amorphous InGaZnO₄ with a low mass density of 5.53 g cm⁻³, O atom (bonded to 2 In, 1 Ga and 1 Zn at 1.89 to 2.16 Å), defect-free, quenched sample 4 by HSE06 on r²SCAN geometries (remark: such values missed their lab check; a learned potential made the glass) -> quadrupole coupling C_Q of ¹⁷O 0.83 MHz